Computed values

According to EAM (force field), Al2Cu2Co (space group R3m) (-1% biaxial strain in the (0001) plane) has a strain-induced change in total energy of 1.215 meV per atom and an average in-plane normal stress (+ tensile, − compressive) of -1.445 GPa.
At the GFN1-xTB (tight binding) level, GeTi3O8 (space group P312) (-4.5% uniaxial strain along [0001], other dimensions held) shows a strain-induced change in total energy of 12.06 meV per atom and a uniaxial stress (tension positive) of -3.916 GPa.
At the DFT (PBEsol) level, ruthenium diselenide (RuSe2) (space group Pnnm) (-0.8% uniaxial strain along [010]) shows a strain-induced change in total energy of 1.153 meV per atom and a uniaxial stress (tension positive) of -2.482 GPa.
According to PET-OMAD-S (machine-learned potential), AlGa2P3 (space group P3m1) (-2% uniaxial strain along [0001]) has a strain-induced change in total energy of 3.650 meV per atom and a uniaxial stress (tension positive) of -2.859 GPa.
At the DFT (PBE) level, ReWO6 (space group P4/mmm) (+3% biaxial strain in the (110) plane, other dimensions held) (remark: doubtful) shows a strain-induced change in total energy of 38.36 meV per atom.
At the SevenNet-0+D3(BJ) (machine-learned potential) level, WZrLi2O6 (space group R3) (-4.5% biaxial strain in the (0001) plane) shows a strain-induced change in total energy of 28.16 meV per atom and an average in-plane normal stress (+ tensile, − compressive) of -9.435 GPa.
At the MACE-MPA-0 (machine-learned potential) level, Cr3P (space group I-4) (+1.5% biaxial strain in the (001) plane) (remark: doubtful) shows a strain-induced change in total energy of 5.729 meV per atom and an average in-plane normal stress (+ tensile, − compressive) of 5.283 GPa.
At the DFT (PBEsol) level, Ni3Au3Sn2 (space group Pm) (+1% biaxial strain in the (001) plane, other dimensions held) shows a strain-induced change in total energy of 2.905 meV per atom and an average in-plane normal stress (+ tensile, − compressive) of 3.066 GPa.
At the vdW-DF-cx level, MoW2O9 (space group Cmmm) (-1% biaxial strain in the (010) plane) shows a strain-induced change in total energy of 4.769 meV per atom and an average in-plane normal stress (+ tensile, − compressive) of -5.137 GPa.
According to rev-vdW-DF2, Sc2Ge2Te5 (space group P-3m1) (+1% biaxial strain in the (11-20) plane, other dimensions held) has a strain-induced change in total energy of 1.281 meV per atom and an average in-plane normal stress (+ tensile, − compressive) of 0.753 GPa.
According to PET-MAD-S 1.6 (machine-learned potential), Ti2ZrN3 (space group I4/mmm) (+2% biaxial strain in the (001) plane) has a strain-induced change in total energy of 14.29 meV per atom and an average in-plane normal stress (+ tensile, − compressive) of 10.35 GPa.
At the PET-MAD-S 1.6 (machine-learned potential) level, ordered Ge0.75Si0.25 (space group R-3m) (+1% biaxial strain in the (0001) plane) shows a strain-induced change in total energy of 2.110 meV per atom and an average in-plane normal stress (+ tensile, − compressive) of 1.500 GPa.
At the DFT-LDA level, indium monosulfide (InS) (space group P-6m2) (+1.5% biaxial strain in the (0001) plane) shows a strain-induced change in total energy of 3.408 meV per atom and an average in-plane normal stress (+ tensile, − compressive) of 1.420 GPa.
At the SevenNet-0 (machine-learned potential) level, ordered Hf0.2Zr0.4Ti0.4N (space group C2/m) (-1% biaxial strain in the (001) plane) shows a strain-induced change in total energy of 3.347 meV per atom and an average in-plane normal stress (+ tensile, − compressive) of -4.845 GPa.
According to PBE+D3(BJ), boron phosphate (BPO4) (space group I222) (-1.5% uniaxial strain along [100]) has a strain-induced change in total energy of 4.292 meV per atom and a uniaxial stress (tension positive) of -7.453 GPa.
At the GFN1-xTB (tight binding) level, AgCuCl2 (space group P3m1) (+3.6% biaxial strain in the (0001) plane) shows a strain-induced change in total energy of 9.620 meV per atom and an average in-plane normal stress (+ tensile, − compressive) of 1.843 GPa.
According to SevenNet-l3i5 (machine-learned potential), InAl3O6 (space group Cm) (+1.6% biaxial strain in the (001) plane) has a strain-induced change in total energy of 2.406 meV per atom and an average in-plane normal stress (+ tensile, − compressive) of 2.320 GPa.
At the r2SCAN meta-GGA level, AlScYN3 (space group P3m1) (+1.5% biaxial strain in the (0001) plane) shows a strain-induced change in total energy of 7.049 meV per atom and an average in-plane normal stress (+ tensile, − compressive) of 6.710 GPa.
At the WC level, TiWCN (space group P-3m1) (-0.75% biaxial strain in the (0001) plane) (remark: doubtful: it includes the strain energy of another functional's geometry) shows a strain-induced change in total energy of 3.490 meV per atom.
According to AM05, ordered Cd0.5Zn0.5S (space group P3m1) (+2.4% biaxial strain in the (0001) plane, other dimensions held) has a strain-induced change in total energy of 9.511 meV per atom and an average in-plane normal stress (+ tensile, − compressive) of 3.089 GPa.
At the PET-OMat-S (machine-learned potential) level, wurtzite CuCl (space group P63mc) (+2% biaxial strain in the (0001) plane, other dimensions held) shows a strain-induced change in total energy of 5.064 meV per atom and an average in-plane normal stress (+ tensile, − compressive) of 2.029 GPa.
According to Stillinger-Weber (force field), Hg2CdTe3 (space group Imm2) (+1.2% biaxial strain in the (001) plane) has a strain-induced change in total energy of 1.590 meV per atom and an average in-plane normal stress (+ tensile, − compressive) of 0.619 GPa.
At the DFT (PBE) level, aluminum phosphate (AlPO4) (space group P21) (+1.5% biaxial strain in the (010) plane) shows a strain-induced change in total energy of 1.049 meV per atom and an average in-plane normal stress (+ tensile, − compressive) of 0.804 GPa.
According to MEAM (force field), PdCo3 (space group P-3m1) (+1.5% uniaxial strain along [0001]) has a strain-induced change in total energy of 2.347 meV per atom and a uniaxial stress (tension positive) of 4.112 GPa.